Q: What does PET-OMat-S (machine-learned potential) give for Sr4Pd3AuZn4 [Pm]?
A: The volume is 23 Å³ per atom.

Task: estimate the r2SCAN result for Ni3Al2AgCu9 [Cm].
Answer: volume 12 Å³ per atom